xenon tetrafluoride (XeF₄) in I4/m, #87, under 4 GPa by PET-OMAD-S+D3(BJ) (machine-learned potential) -> frequency of the lowest Γ-point optical mode (negative values denote imaginary frequencies) 187.4 cm⁻¹
Sc₃ZrIn₂C₂ in P3̄m1, #164 by PET-OMAD-S (machine-learned potential) -> frequency of the lowest Γ-point optical mode (negative values denote imaginary frequencies) 28.55 cm⁻¹
In₃GaAl₃P₇ in R3m, #160 by PET-OMAD-S+D3(BJ) (machine-learned potential) -> frequency of the lowest Γ-point optical mode (negative values denote imaginary frequencies) 32.24 cm⁻¹
mercury(II) bromide (HgBr₂) in Cmc2₁, #36, under 1.5 GPa by optB88-vdW (remark: doubtful) -> frequency of the lowest Γ-point optical mode (negative values denote imaginary frequencies) 28.12 cm⁻¹